Calculated properties

MgIrZn [Amm2] was studied in PET-MAD-S 1.6 (machine-learned potential), where its bulk modulus equals 126 GPa.